Calculated properties

* Mo$_3$V$_3$W$_2$(010) surface (Immm, orthorhombic), 10.9 Å slab: r2SCAN meta-GGA WF 4.7 eV
* GeZr (Pnma, orthorhombic), Hf replacing Zr, 1 in every 16 substituted: DFT-LDA (remark: doubtful: it includes the strain energy of another functional's geometry) ΔE$_{sub}$ 0.3 eV
* NiRh$_2$Sc (P4/mmm, tetragonal), Fe replacing Rh, 1 in every 16 substituted: HSE12 electronic density of states near the Fermi level (within about 0.4 eV) 0.372 states/eV per atom, spin polarisation near the Fermi level -22.11 %, total spin magnetic moment of the cell 16.13 μ_B, largest on-site spin moment 3.634 μ_B
* Hf$_2$Rh$_3$Zr$_3$(100) surface (Immm, orthorhombic), 8.5 Å slab: MS-PBEl electronic density of states near the Fermi level (within about 0.2 eV) 0.805 states/eV per atom
* B$_2$Ba$_2$MnO$_6$ (C2/m, monoclinic): HISS (remark: not the ground state) theoretical bandgap energy 5.5 eV
* MgB (R-3m), (11-20) surface, 7.8 Å film: HISS WF 4.0 eV
* Y6RhTe2 (P31m), Cl substituting for Te, 1 in 6: r2SCAN meta-GGA (remark: doubtful: the cells may differ in a second way, such as a distortion that only some of them made, so their differences needn't come from the stated change) lattice constant a 8.511 Å, average bond length at the dopant site (9 nearest neighbors) 3.336 Å, relative change in volume per atom 0.530 %
* BaHfN$_4$W (P2$_1$/m, monoclinic): GGA-PBEsol ΔE$_f$ -1.0 eV atom⁻¹